Task: estimate the the study of a defect (r²SCAN, against HSE06's band edges) result for N on O's site in Sm2Zr2O5SeS (P4/nmm).
Answer: mid-gap defect formation energy in the most favourable chemical-potential limit 0.45 eV

Q: What does r2SCAN meta-GGA give for OsBaF<sub>6</sub> (R-3)?
A: The heat of formation is -2.83 eV per atom.

Task: estimate the RPA, on RPBE's structures result for the (001) surface of PdCu3 (P4/nmm) (sites: 1).
Answer: ΔE_H* (RPA) -0.41 eV

Task: estimate the r2SCAN meta-GGA result for MgZnSnO4 (I-42d).
Answer: cell volume per atom 11.4 Å3/atom

Task: estimate the r2SCAN meta-GGA result for InSnI4 (P1).
Answer: magnetic moment per atom 0.00 μB/atom

Task: estimate the G0W0 with spin-orbit coupling result for Hf<sub>2</sub>N<sub>2</sub>Te (P2<sub>1</sub>/m).
Answer: calculated band gap 1.91 eV

Q: What does r2SCAN meta-GGA give for AuIr<sub>18</sub>Ni<sub>8</sub> (Immm)?
A: The heat of formation is 0.05 eV per atom.

Q: What does r²SCAN+rVV10 give for a (0001) slab of HfCu<sub>2</sub>Cl<sub>6</sub> (R-3)?
A: The ionization energy (IE) calculated with a semilocal XC functional is 6.00 eV and the semi-local DFT electron affinity (EA) is 3.83 eV.